DFT results

HSE predicts that substitutional fluorine on the oxygen site complexed with substitutional hafnium on the zirconium site in monoclinic ZrO2 (P2_1/c, #14) (charge 0, spin 1/2, on the O site with 3 Zr at a mean 2.09 Å, about C1 symmetry, nucleus: Zr with 7 O at 2.04 to 2.28 Å, 3.37 Å from the atom with the most spin) (remark: not checked against measurements) has a quadrupolar coupling constant of ⁹¹Zr of -21.2 MHz and a η_Q of 0.31.